crystal	case	functional	remark	result
monoclinic (P21/c) Hf0.5Zr0.5O2 with Be on 3.12% of the cation sites and compensating vacancies on 1.56% of the O sites	clamped to the polar phase's (111) plane at -2% biaxial strain, in its own lowest orientation, one quasi-random Zr16Hf15BeO63 cell	HSE06 on r²SCAN+rVV10 geometries	not checked against measurements; the monoclinic phase is strongly distorted	relative energy with respect to the ferroelectric Pca2_1 film -28.0 meV per formula unit
the gas-phase protolysis Pt(CH3)2(cod) + PH3 → Pt(CH3)(PH2)(cod) + CH4	cod: 1,5-cyclooctadiene	transition-state theory with Eckart tunneling on ωB97M-V//ωB97X-D3(BJ)	this method missed its lab check on rates	base-10 logarithm of the limiting high-pressure rate constant k_∞ in cm³ molecule⁻¹ s⁻¹ at 100 °C -28.8; base-10 logarithm of the limiting high-pressure rate constant k_∞ in cm³ molecule⁻¹ s⁻¹ at 200 °C -25.8; base-10 logarithm of the limiting high-pressure rate constant k_∞ in cm³ molecule⁻¹ s⁻¹ at 300 °C -23.8; base-10 logarithm of the limiting high-pressure rate constant k_∞ in cm³ molecule⁻¹ s⁻¹ at 400 °C -22.3